Calculated properties

Compound & Symmetry & System & Theory & Remark & Result \\
\hline
HfTiN & Cmmm, #65 & - & r²SCAN & - & rms Fermi velocity 4.23 10⁵ m/s; ω_p,a 2.93 eV; ω_p,b 2.86 eV; Drude plasma frequency for E ∥ c 5.05 eV \\
CuGeAsSe & Pmn2₁, #31 & temperature: 300 & Boltzmann equation in the hybrid HSE06 & k-mesh untested & average lattice thermal conductivity at 300 K from the Boltzmann transport equation (HSE06) 7.52 W/mK; lowest principal lattice thermal conductivity (LTC) at 300 K from an HSE06 phonon BTE calculation 6.34 W/mK; κ_ph anisotropy ratio (max/min, 300 K, HSE06-BTE) 1.43 \\
tribarium silicate (Ba₃SiO₅) & I4/mcm, #140 & - & HSE06 & - & theoretical minimum vertical gap between the valence and conduction bands 5.04 eV; theoretical SOC-corrected band gap 4.98 eV \\
La₄Bi₂O₉ & P1, #1 & - & r2SCANh & - & theoretical band gap E_g 3.52 eV \\